Simulation summary

Crystal & Symmetry & Functional & Result \\
\hline
tetragonal Al1 Pd4 Pt4 & I4/mmm & r²SCAN & palladium electric field gradient (EFG) asymmetry parameter 0.11; electric field gradient V$_{zz}$ at Pt 1.43 ×10²¹ V/m²; platinum electric field gradient (EFG) asymmetry parameter 0.64 \\
orthorhombic Co1 Pt3 & Cmmm & r²SCAN & cobalt electric field gradient (EFG) asymmetry parameter 0.37 \\